r2SCAN+rVV10 predicts that Nb_6 on fully CH₃-terminated Si(111) (one CH₃ on each top Si atom) (most stable three-dimensional or standing geometry) (remark: may include a change of the surface itself) has a minimum Nb–Nb distance within the cluster of 2.29 Å, a shortest interatomic distance to H in the surface of 2.33 Å, a Bader charge transfer from the cluster to the support (positive when the cluster loses electrons) of 0.29 e, a Hirshfeld-partitioned net spin moment on the supported cluster of 1.9 μB and a metal–support adhesion energy of the whole cluster, with the free cluster held in its adsorbed shape (positive if bound) of 1.27 eV.

r2SCAN+rVV10 gives the MgO(100)-supported Nb_3 cluster (bare support) (most stable flat-lying geometry) a minimum Nb–Nb distance within the cluster of 2.31 Å, a shortest interatomic distance to O in the surface of 2.25 Å, a Bader charge transfer from the cluster to the support (positive when the cluster loses electrons) of -0.06 e, a Hirshfeld-partitioned net spin moment on the supported cluster of 2.7 μB and a metal–support adhesion energy of the whole cluster, with the free cluster held in its adsorbed shape (positive if bound) of 3.56 eV.